* YAuZn (P-62m): r2SCAN free-carrier plasma frequency 4.26 eV, vF,rms 4.96 ×10⁵ m/s, electrical resistivity times electron MFP 15.6 ×10⁻¹⁶ Ω m², ωp,min 3.70 eV, max. plasma freq. 5.21 eV, resistivity–mean free path product along the best axis 9.17 ×10⁻¹⁶ Ω m²